Computed values

scandium monosilicide (Cmcm) (Sc-rich by 0.2 at.%) was studied in PBEsol + dilute-defect thermodynamics (remark: the same calculation in r2SCAN missed its lab check on diffusion in compounds), where its effective activation energy for diffusion via Sc vacancies along the b axis at 300 °C (formation + migration) equals 6.81 eV, its total effective activation energy Q_b for diffusion parallel to the b axis by the Sc antisite/vacancy defect pair at 300 °C, sum of formation and migration terms equals 3.68 eV and its effective activation energy for diffusion via Sc interstitials along the b axis at 300 °C (formation + migration) equals 5.49 eV.
Within r2SCAN + dilute-defect thermodynamics, scandium trialuminide (Pm-3m) (Al-rich by 0.2 at.%) (remark: this method missed its lab check on diffusion in compounds; a lower path may exist) is found to have an E_a,eff(V_Sc, 300 °C), formation plus migration of 3.86 eV and a Q_2V,eff at 300 °C (E_f,2V + E_m,2V) of 3.59 eV.